K2NaAlBi2 (space group Ibam, orthorhombic) by r²SCAN+rVV10 => net magnetization 0.0 μB per atom
Hf2Te3 (space group R-3), (10-11) surface by r²SCAN+rVV10 => surface energy per unit area 0.8 J m⁻²
ZnNiO2 (space group R-3m, rhombohedral) by r²SCAN+U => bulk modulus 202 GPa
silicon sesquioxide (space group P6322, hexagonal) by r²SCAN => net magnetization 0.0 μB per atom
Sb2TeS2 (space group Pnma), temperature: 900, bands: hse06, carriers: holes, doping: 19 by strained cells' stresses (r²SCAN+rVV10) => longitudinal elastic modulus (AMSET input) 34 GPa
Be2GeO4(021) (space group Pnma, orthorhombic) by r²SCAN => surface energy per unit area 0.9 J m⁻²
WRu2Zn (space group Fm-3m, cubic) by HSE => ΔH_f -0.3 eV atom⁻¹
Hf3O(0001) (space group R-3c, rhombohedral) by r²SCAN => surface energy per unit area 2.0 J m⁻²
SnB4S7 (space group Pmn21) by a fit to the RPA's screening (on r²SCAN's bands) => range-separation parameter μ 1.33 Å⁻¹
tetragonal zircon bismuth vanadate (space group I41/amd, tetragonal) by r²SCAN => pressure coefficient of the mean refractive index 5.32 10⁻³ per GPa, max. stress optical coefficient (SOC) 36.7 per TPa, maximum acousto-optical figure of merit n⁶p²/(ρv³) for longitudinal sound waves 9.47 10⁻¹⁵ s³/kg, maximum Brillouin figure of merit n⁷p²/(ρv) 453 10⁻⁹ m² s/kg
brannerite-type manganese metavanadate by r²SCAN => modulus of elasticity in shear 44 GPa, Young's modulus of elasticity 111 GPa
ScTiB4 (space group P6/mmm, hexagonal), spin-orbit: if heavy by phonons alone in r²SCAN, at 300 K => intrinsic (phonon-limited) resistivity ρ at 300 K 7.11 μΩ·cm, electron mean free path λ at 300 K (r2SCAN, with any SOC correction) 17.3 nm